Simulation summary

Li3VSSe3 in R3m, No. 160 / PBEsol / K_0 11 GPa
WO2F2 in Cmcm, No. 63 / r2SCAN+rVV10 (remark: doubtful: two programs disagree under rev-vdW-DF2) / average nearest-neighbor distance 1.810 Å
Sr2TeSe2 in I4/mmm, No. 139, under an applied pressure of 2 GPa / LAK / hole effective mass m_h* harmonically averaged over directions 0.580 m0
NiAuSn8 in C222, No. 21 / PET-OMat-S (machine-learned potential) / Voigt–Reuss–Hill shear modulus 15.62 GPa / Young's modulus E in the Hill approximation 42.38 GPa / ν_VRH 0.357 / polycrystalline longitudinal sound velocity 2.960 km/s / transverse acoustic velocity v_T in polycrystalline form 1.396 km/s / Θ_D (elastic) 160.0 K